First-principles data

* zinc-blende GaAs (space group F-43m), Cu on Ga's site next to interstitial Li, charge -1, C3v symmetry: PBEsol at r2SCAN's lattice bond length Li-Cu (at the defect, 64-site cell, one k-point) 2.395 Å